Simulation summary

reduced-density amorphous InGaZnO$_{4}$ (ρ = 4.75 g cm⁻³), O atom (bonded to 2 In and 1 Ga; 3.16 Å from the defect) at an O vacancy (charge +2; the missing O was bonded to 1 In, 1 Ga and 1 Zn; nearest metals Zn at 1.9 Å, In at 2.2 Å, Ga at 2.5 Å, Ga at 3.2 Å and Ga at 3.3 Å); r2SCAN (remark: such values missed their lab check; a learned potential made the glass); quadrupole coupling C_Q of ¹⁷O 6.02 MHz; field-gradient asymmetry η 0.43
a-In–Ga–Zn–O with cation ratio In:Ga:Zn = 2:1:1, O atom (bonded to 2 Ga and 2 Zn; 3.14 Å from the defect) at an O vacancy holding one H (charge +1; as H on metal; the missing O was bonded to 2 Ga and 1 Zn; nearest metals Ga at 1.8 Å, Zn at 1.9 Å, Ga at 2.6 Å, Ga at 2.7 Å and Ga at 3.7 Å); HSE06 on r²SCAN geometries (remark: such values missed their lab check; a learned potential made the glass); quadrupole coupling C_Q of ¹⁷O -3.37 MHz
a-In-Zn-O (cation ratio In:Zn = 1:3), O atom (bonded to 4 Zn; 2.87 Å from the defect) at an O vacancy holding two H (charge 0; as two H on metals; the missing O was bonded to 1 In and 3 Zn; nearest metals Zn at 1.9 Å, Zn at 2.1 Å, Zn at 2.2 Å, In at 2.3 Å and Zn at 3.0 Å); LAK on r²SCAN geometries (remark: such values missed their lab check; a learned potential made the glass); quadrupole coupling C_Q of ¹⁷O -2.18 MHz
a-In–Ga–Zn–O with cation ratio In:Ga:Zn = 2:1:2, O atom (bonded to 2 In and 2 Zn at 2.01 to 2.23 Å), no defects, quench #2; HSE06 on r²SCAN geometries (remark: such values missed their lab check; a learned potential made the glass); quadrupole coupling C_Q of ¹⁷O -3.29 MHz